DFT results

crystal; space group; method; result; measured
Hf3NiCu2Zn3; P-62m; r²SCAN; density of states at the Fermi level 0.72 per eV per atom; -
CDO-type zeolite SiO2; Cmcm; r2SCAN shifted to the HSE06 gap; "long-wavelength index of refraction 1.38; high-frequency dielectric constant ε∞ 1.90; optical constant n at 589 nm 1.39; double refraction at long wavelengths 0.002; birefringence at a wavelength of 589 nm 0.002; Abbe number Vd 86"; "SiO2 (amorphous): electronic permittivity = 2.13 (293 K, square of refractive index); SiO2 (quartz, P3121): refractive index = 1.54 (at 633 nm), size of the birefringence = 0.009 (amethyst quartz)"